Simulation summary

compound; system; theory; remark; most stable charge state over the full Ge bandgap [e]
threefold-coordinated Ge site (two Ge neighbors, one O neighbor) with F added to its dangling bond near the HfO2/Ge(001) boundary; 0.3 Å from the bottom HfO2/Ge(001) interface (interface 2), on the Ge side; HSE; "one site in one model; shallow levels aren't counted; a lower structure may be missing"; 0.00
a Ge dangling bond (backed by three Ge) near the interface of GeO2 on Ge(111); 1.0 Å into the Ge from interface 1; r²SCAN; "one site in one model; shallow levels aren't counted"; -1
Ge dangling bond (backed by two Ge and one O) with added OH near the interface of Al2O3 on Ge(001); 0.8 Å beneath the top (001) surface of Ge in contact with Al2O3, interface 1; HSE; "one site in one model; shallow levels aren't counted; a lower structure may be missing; the passivant also bonds to other atoms"; 0.00
Ge_3≡Ge• + H near the SiO2/Ge(001) interface; at a depth of 0.7 Å in the Ge from interface 1; HSE; "one site in one model; shallow levels aren't counted; a lower structure may be missing"; 0.00